DFT results

formula, space group, functional, result
ordered W0.25Mo0.75Te2, "Pmm2, #25", rev-vdW-DF2, E_form -0.2 eV atom⁻¹
Ge2OS, "P-4m2, #115", rev-vdW-DF2, theoretical density 4.433 g/cm^3; mean nearest-neighbour distance 2.357 Å; unit-cell parameter a 4.136 Å; lattice parameter c 4.233 Å; mean bond length between the Ge site and its 4 nearest neighbours 2.357 Å
Ti2PtNiSi4, "Pm, #6", PBEsol, E_form -0.5 eV atom⁻¹
ordered Cd0.5Zn0.5Te, "P3m1, #156", PET-OMat-S+D3(BJ) (machine-learned potential), mean atomic volume 31 Å³/atom